Computed values

Sb2SiSe7 (P21, No. 4) | r2SCAN+rVV10 | calculated smallest direct gap: 1.90 eV
CuFeSe2 (I-42d, No. 122) | hybrid DFT (HSE06) | calculated smallest direct gap: 1.52 eV | calculated electronic band gap Eg with SOC included: 1.39 eV
Cu2ZnMn3O8 (P4332, No. 212) | hybrid DFT (HSE06) | calculated smallest direct gap: 1.01 eV
FeVO3 (R3c, No. 161) | r2SCAN+U | calculated smallest direct gap: 1.31 eV